Crystal & Symmetry & Method & Result & experiment \\
\hline
BBe2F2LiO3 & R32 & r²SCAN & ion-clamped dielectric constant 1.79 & - \\
BiRhS & P213 & r2SCAN+D4 & m*_DOS,e 3.067 m₀; m*e along the lightest axis 0.926 m₀; electron effective mass in the heaviest direction 0.926 m₀; energy separation to the next conduction band at the CBM 0.03 eV; DOS effective mass md* for holes 2.199 m₀; hole effective mass in the lightest direction 0.43 m₀ & - \\
La2O(CN2)2 & C2/c & r²SCAN & electronic part of the relative permittivity at the r²SCAN level 4.33 & - \\
CCl2Lu2 & R-3m & r²SCAN & ion-clamped dielectric constant 6.50 & - \\
Cu8Li15Sn6 & Fm-3m & r²SCAN & formation energy -0.14 eV per atom & - \\
Zn2NBr & Pna21 & r²SCAN & density 5.17 g/cc; formation energy with respect to competing phases -105 meV atom⁻¹; E_coh 2.78 eV per atom & - \\
IrLaS6 & R-3 & GGA-PBEsol & position of the strongest Raman peak above 50 cm⁻¹ 448 cm-1; scattering efficiency S of the strongest band at Raman shifts above 50 cm⁻¹ 6772.2 10⁻⁹ per cm and steradian; combined scattering efficiency of all Raman peaks above 50 cm⁻¹ (longitudinal optical phonons omitted) 18347.1 10⁻⁹ per cm and steradian; Raman peak area ratio A_strongest/A_total for non-LO modes above 50 cm⁻¹ 37 %; maximum zone-center phonon frequency without the nonanalytic correction 467 cm-1 & - \\
LiN4Zr3 & Pm-3m & r²SCAN & phonon-limited resistivity at 300 K along the most conductive direction (r2SCAN) 20.81 μΩ cm; r2SCAN electrical resistivity anisotropy ratio (max/min) 1; phonon-limited resistivity at 77 K from the Ziman formula (r2SCAN) 1.30 μΩ cm; relative temperature coefficient of the electron-phonon resistivity, d(ln ρ)/dT, at 300 K 0.48 % per K; τ_Drude (300 K, r2SCAN) 9.2 fs; plasma energy ħω_p (r2SCAN) 5.06 eV & - \\
I2O6Sr & P21 & r²SCAN & formation energy -1.09 eV per atom & I2O6Sr (P-1): formation enthalpy = -1019.2 kJ/mol (298 K) \\
Cl2OSe & Pnma & r2SCAN+D4 & volume per atom 23.9 Å³/atom & - \\
BaI6Tl4 & I4/mmm & r2SCAN+rVV10 & density 6.52 g/cc; E_coh 2.92 eV per atom & - \\
ferroelectric LiO3Ta & - & DD-r2SCANH with spin-orbit coupling & DD-r2SCANH minimum direct gap minus fundamental gap 0.02 eV & - \\